Calculated properties

PBEsol gives Nb4W2PtCu (space group R-3m) (remark: without LO-TO splitting) a highest zone-center phonon of 206 cm-1.
PET-OMat-S+D3(BJ) (machine-learned potential) predicts that ZrPt2S2Se4 (space group Cm) has a lowest optical phonon at the zone centre (negative if imaginary) of 44.76 cm⁻¹.
PET-OMat-S (machine-learned potential) predicts that Ga3AgCa (space group I4mm) has a bulk modulus of 53 GPa.
r2SCAN+rVV10 predicts that Pt3CaSi2 (space group P6/mmm) has a density of states within about 0.2 eV of the Fermi level of 0.466 states/eV per atom.
GAM gives SnSc4Te3 (space group Pm-3m) a density of states within about 0.2 eV of the Fermi level of 0.549 states/eV per atom, a shear modulus (Hill average) of 24.27 GPa, a Young's modulus (Hill average) of 63.35 GPa, an elastic constant C11 of 128.0 GPa, an elastic constant C12 of 17.30 GPa and an elastic constant C44 of 12.92 GPa.
HSE06 gives Hg2Cd3S5 (space group Imm2) (ε_biax = -0.75% in the (001) plane) a computed band gap of 1.29 eV.
rigid-ion Morse (force field) predicts that Ba6SnO8 (space group Fm-3m) (+1.5% biaxial strain in the (001) plane) has an energy relative to the unstrained cell of 3.677 meV/atom and a mean in-plane stress, positive in tension of 1.815 GPa.
PBEsol gives Zr4Co3NiSi4 (space group Pm) (+2.25% shear strain between [010] and [001]) a density of states within about 0.4 eV of the Fermi level of 0.706 states/eV per atom, an energy relative to the unstrained cell of 2.869 meV/atom and a shear stress of 2.817 GPa.